## wurtzite AlN in P63mc, hydrogen–hafnium defect pair (H_i–Hf_Al), charge -1, C1 symmetry, atom: the defect's H, with 2 Al and 1 Hf as neighbours
r²SCAN results
on-site force constant along the stiffest axis (all other atoms fixed): 12.5 eV/Å²
on-site force constant along the intermediate principal axis (all other atoms fixed): 8.13 eV/Å²
minimum principal value of the onsite force-constant tensor Φii (all other atoms clamped): 5.86 eV/Å²
harmonic zero-point energy difference (H minus D): 82 meV